first transition state in the aqueous cleavage of the Si-O bond of Si(OSi(OH)3)F2-OSi(OH)3 (a cluster model of SiO2) by F⁻, 3 further explicit waters, etchant at 1 mol/L, associative path; at this point: Si-F forms / B3LYP-D4/C-PCM / internuclear distance of the scissile Si–O bond to the leaving group: 1.612 angstrom / imaginary frequency (absolute value): 200 cm^-1 / length of the partially formed Si-F bond: 2.273 angstrom / angle between the forming bond and the leaving-group bond: 83 degrees